Calculated properties

Al$_{2}$W$_{3}$Ti$_{3}$ (R32, no. 155) | SevenNet-l3i5 (machine-learned potential) | bulk modulus 169 GPa
AlCo$_{3}$Si$_{5}$ (C2/c, no. 15) | r²SCAN | density of states within about 0.4 eV of the Fermi level 0.455 states/eV per atom
NaMnCl3 (R-3) | DSH | calculated widest gap near the Fermi level 7.375 eV | calculated gap between filled and empty levels 7.375 eV | largest spin moment on one atom 4.709 μB
GaCoFe$_{2}$ (P4/mmm, no. 123) | PBEsol+DMFT | largest lasting moment of a d shell in the paramagnet 1.839 μB | largest instantaneous moment of a d shell 2.340 μB
GeSe2 (C2/m), Te substituting for Se, 1 in 24 | DFT-LDA (remark: doubtful: it includes the strain energy of another functional's geometry) | substitution energy 0.42 eV
Cd3Zn3STe5 (P1), neutral Cd vacancy (site 1 of 3), 24-atom cell | rev-vdW-DF2 | calculated widest gap near the Fermi level 0.675 eV | calculated gap between filled and empty levels 0.000 eV
magnesium zirconate (R-3, no. 148), (11-20)-oriented surface, 10.7 Å thick film | r2SCAN+SOC (remark: doubtful: it includes the strain energy of another functional's geometry) | surface energy 1.68 J/m²
ZrMnCu$_{2}$S$_{4}$ (Fmm2, no. 42) | DD-r2SCANH | calculated widest gap near the Fermi level 2.025 eV | calculated gap between filled and empty levels 2.025 eV | largest spin moment on one atom 4.233 μB
WVGeSi$_{3}$ (P4mm, no. 99), (110)-oriented surface, 9.0 Å thick film | MACE-MPA-0 (machine-learned potential) | surface energy 1.65 J/m²
Ca$_{4}$N$_{2}$BrI (R-3m, no. 166) | HSE | calculated smallest direct gap 3.506 eV | hole mass (harmonic mean over directions) 0.643 m_e
TiNbCN (I41md) | GGA-PBEsol | bulk modulus 302 GPa
PtMg$_{4}$Si$_{2}$ (R-3m, no. 166), (11-20)-oriented surface, 4.4 Å thick film | HSE | density of states within about 0.2 eV of the Fermi level 0.317 states/eV per atom
WAu9Sn2 (P1), middle pair | GGA-PBEsol (remark: doubtful: the reference from which the result counts may be unsound) | interaction energy of the pair (negative for attraction) -0.314 eV
lithium hydrogen selenide (Cc, no. 9), neutral Li vacancy, 72 atoms per supercell | MS-PBEl (remark: doubtful: the moment doesn't fit the electron count, so bands are partly filled on this k-mesh) | calculated widest gap near the Fermi level 3.334 eV | calculated gap between filled and empty levels 0.000 eV
η-Sn$_{4}$Au (Ccce, no. 68), (010)-oriented surface, 5.9 Å thick film | r²SCAN | surface energy 0.36 J/m²
Zr5AgIn4 (P4/mmm), (110) surface, 8.8 Å film | GGA-PBEsol | density of states within about 0.2 eV of the Fermi level 1.048 states/eV per atom
InCuAg$_{2}$Se$_{4}$ (I-42m, no. 121) | PET-OMAD-S (machine-learned potential) | volume 22.0 Å³ per atom
CuPt7Au (Imm2) | r²SCAN | density 19.74 g/cm³ | mean distance to the nearest neighbour 2.710 Å | lattice constant a 2.778 Å | lattice constant b 11.83 Å | lattice constant c 8.322 Å | mean distance from Pt to its 12 nearest neighbours 2.784 Å
LaCaN$_{4}$ (C2, no. 5), neutral N vacancy (site 1 of 2), 24-atom simulation cell, with respect to the elemental phases | PET-OMAD-S (machine-learned potential) | defect formation energy -0.05 eV
InAuSb (F-43m, no. 216), (110)-oriented surface, 11.8 Å thick film | PET-OMat-S (machine-learned potential) | surface energy 0.29 J/m²
ZnN$_{6}$ (C2, no. 5) | LAK | calculated band gap 3.98 eV
CaMg4Pd2 (P42/mnm), (001) surface, 11.0 Å film | DFT-LDA | work function 3.90 eV
Ni$_{2}$NpSi$_{2}$ (I4/mmm, no. 139), neutral C at an interstitial site, 40-atom simulation cell, with respect to the elemental phases | DFT-LDA (remark: doubtful: it includes the strain energy of another functional's geometry) | defect formation energy 1.17 eV
SrIr2Ge2 (I4/mmm), Pt substituting for Ir, 1 in 10 | HISS | density of states within about 0.4 eV of the Fermi level 0.204 states/eV per atom
Zn$_{6}$Cu$_{6}$Mg (P6/mmm, no. 191), neutral Zn vacancy (6-fold site), 39-atom simulation cell, with respect to the elemental phases | PET-OMat-S (machine-learned potential) | defect formation energy 1.06 eV
Pt$_{5}$Nb$_{2}$Ta$_{2}$ (Immm, no. 71) | vdW-DF-cx (remark: doubtful: it includes the strain energy of another functional's geometry) | energy of mixing from Ta4Pt5 and Nb4Pt5 in the I4/mmm structure -0.795 meV/atom
Cr$_{2}$WTa (Fm-3m, no. 225) | HSE03+SOC | calculated band gap 0.00 eV
Co$_{5}$Fe (P-3m1, no. 164) | GGA-PBEsol | density of states within about 0.2 eV of the Fermi level 1.244 states/eV per atom | spin polarisation near the Fermi level -76.77 % | largest spin moment on one atom 2.632 μB
Sb$_{4}$S$_{3}$SeTe$_{2}$ (R3m, no. 160) | rVV10 | calculated widest gap near the Fermi level 0.233 eV | calculated gap between filled and empty levels 0.233 eV
SnInAu (F-43m, no. 216), neutral In-on-Au antisite, 24-atom simulation cell, with respect to the elemental phases | r²SCAN | defect formation energy 1.13 eV
Hf$_{5}$S$_{7}$Se$_{3}$, freestanding sheet | HISS | ionization potential 6.96 eV
Ir2Ga (P2/m), Co substituting for Ir (next to 6 Ga and 7 Ir), 1 in 16 | vdW-DF2 | density of states within about 0.4 eV of the Fermi level 0.619 states/eV per atom